DFT results

At the LDA level, Ge₂Mg₂Se₂STe in No. 8 (remark: doubtful: it includes the strain energy of another functional's geometry) shows a formation energy of -0.67 eV per atom.

According to PBEsol, HfCuInSeS₂ in No. 11 has a formation energy of -0.90 eV per atom.

According to PBEsol, Co7Ni2Cu in P3m1 has a formation energy of 0.02 eV per atom.

According to r2SCAN, Ga₂RuCa in No. 62 has a formation energy of -0.49 eV per atom.

At the r²SCAN+SOC level, Hf₂CSe in No. 160 (remark: doubtful: it includes the strain energy of another functional's geometry) shows a formation energy of -1.31 eV per atom.

At the SevenNet-0 (machine-learned potential) level, D019 Mn₃Ge shows a formation energy of -0.08 eV per atom.

At the PBEsol level, La4Pd3Rh in Cm shows a formation energy of -0.75 eV per atom.

According to PBEsol, IrRu₄Sc₆ in No. 44 has a formation energy of -0.54 eV per atom.

According to HSE06, Pb₂Be₂PAs₃ in No. 5 has a formation energy of -0.09 eV per atom.

At the r²SCAN+rVV10 level, AuPt₂Ca₆ in No. 162 (remark: doubtful: it includes the strain energy of another functional's geometry) shows a formation energy of -0.64 eV per atom.

At the PET-MAD-S 1.6 (machine-learned potential) level, Rh₆HfSiP₃ in No. 174 shows a formation energy of -0.93 eV per atom.

At the HSE06 level, Cd₃MgB₈ in No. 191 (remark: doubtful: it includes the strain energy of another functional's geometry) shows a formation energy of 0.38 eV per atom.